r2SCAN+rVV10 predicts that the reaction N-GaCl2* + NH3 → N-GaCl(NH2)* + HCl (co-reactant's ligand exchange; following N-H* + GaCl3 → N-GaCl2* + HCl; the grafted Ga is bonded to one N and one NH2 of the surface) on GaN(10-10), with one NH2 on each top Ga and one H on each top N (0.99 nm² cell) has a net change over the step in the simulation cell's out-of-plane dipole (positive outwards, initial surface to final surface, any gas-phase product removed) of 0.26 e Å.
HSE06 ΔSCF on r2SCAN geometries predicts that Sr on Hf's site next to interstitial H in monoclinic HfO2 (P21/c) (charge -1, atom: Sr with 7 O at 2.27 to 2.46 Å and 1 H at 2.76 Å, part of the defect) (remark: such values missed their lab check, which had only other elements) has a Sr 3d binding energy minus that of strontium substituting for hafnium in charge state -2 of 0.42 eV.
DFT (r2SCAN) gives an O atom (bonded to 2 Ga and 1 Zn at 1.87 to 1.96 Å) in non-crystalline In–Ga–Zn oxide with [In]:[Ga]:[Zn] = 1:3:2 (non-defective cell, melt-quench realization 6) (remark: such values missed their lab check; a learned potential made the glass) a C_Q (e²qQ/h) of ¹⁷O of 4.47 MHz and a quadrupole asymmetry parameter η of 0.63.
DFT (r2SCAN) gives an O atom (bonded to 3 In and 1 Zn; to 3 In without the defect; 2.93 Å from the defect) at interstitial H (charge -1; as a hydroxyl; nearest metals In at 2.6 Å, In at 2.6 Å, In at 2.7 Å, Zn at 2.9 Å and In at 2.9 Å) in amorphous In-Zn oxide (In:Zn = 5:1) (remark: not checked against measurements; a learned potential made the glass; it may ionize in a larger cell; metals trap two of the electrons, and in HSE06 such forms are almost never as stable as charge +1; includes a lasting rearrangement of the glass; without the cell's charged background, about 0.2 eV higher per unit of positive charge; with the core hole its sign may differ) an O 1s binding energy shift without final-state effects, relative to the O average in the defect-free film of 0.46 eV and an initial-state O 1s core-level binding energy shift relative to the same atom in the defect-free structure of 0.56 eV.